Calculated properties

compound, symmetry, case, method, result
Pb3Mg3S2Se4, Cm, -, DFT (PBEsol), mean electron mass 0.56 electron masses
Mg2PbZnS4, P3m1, -, SCAN+rVV10, volume 24 Å³ per atom
MgGeH6, R-3, -, HSE06 hybrid DFT, computed smallest direct gap 1.697 eV
Ni4Ru3Al, Pmmm, -, r2SCAN meta-GGA, lattice constant a 3.637 Å; lattice constant b 3.639 Å; lattice constant c 7.261 Å; density 9.762 g/cm³; mean distance to the nearest neighbour 2.564 Å; shortest distance from Al to its first shell of neighbours 2.571 Å
RbAlP, C2/m, uniaxial strain ε = +1.6% along [010], DFT (PBEsol), volume 25 Å³ per atom
TiFeGa, I4mm, -, PET-OMat-S (machine-learned potential), lowest optical phonon at the zone centre (negative if imaginary) 169.9 cm⁻¹
Sc3S2, R-3m, (10-10) plane strained biaxially by -3%, r2SCAN meta-GGA, strain normal to the (10-10) plane 2.215 %
MgSc2Ru, P4/mmm, -, MACE-MPA-0 (machine-learned potential), shear modulus (Hill average) 36.72 GPa; Young's modulus (Hill average) 93.13 GPa; elastic constant C11 161.2 GPa; elastic constant C12 49.07 GPa; elastic constant C13 53.63 GPa; elastic constant C33 57.18 GPa
trinickel nitride, P6322, "ε = -3% along [11-20], all other strain components zero", PET-MAD-S 1.6 (machine-learned potential), "energy relative to the unstrained cell 8.708 meV/atom; uniaxial stress, positive in tension -9.998 GPa"
SnGeO4, I-4m2, -, r2SCAN meta-GGA, shear modulus (Hill average) 69.37 GPa; Young's modulus (Hill average) 184.3 GPa; elastic constant C11 319.4 GPa; elastic constant C12 93.03 GPa; elastic constant C13 134.3 GPa
CoNi2Al, P4/mmm, keeping the CoNi2Ga lattice, HSE06 hybrid DFT, density of states within about 0.2 eV of the Fermi level 0.315 states/eV per atom; spin polarisation near the Fermi level -23.28 %; largest spin moment on one atom 1.865 μB
ordered HgMnSe0.5Te1.5, P3m1, -, PET-OMat-S (machine-learned potential), volume 33 Å³ per atom